Calculated properties

| Crystal | Symmetry | Functional | Average atomic basin volume of rubidium from Bader analysis [Å³] | Average atomic basin volume of potassium from Bader analysis [Å³] | Average atomic basin volume of zinc from Bader analysis [Å³] | Average atomic basin volume of lead from Bader analysis [Å³] |
|---|---|---|---|---|---|---|
| ordered Rb$_{0.5}$K$_{1.5}$ZnPb | Pm, No. 6 | DFT-r2SCAN | 33.4 | 26.8 | 34.4 | 58.6 |